Crystal & Space group & System & Theory & Ionization energy [eV] \\
\hline
Ag3Br2Cl2 & P-1 & (100) slab, 7.8 Å thick film & HSE06 & 7.03 \\
Al2GeO5 & Cmcm & (001) slab, 4.7 Å thick film & vdW-DF3-opt2 & 5.87 \\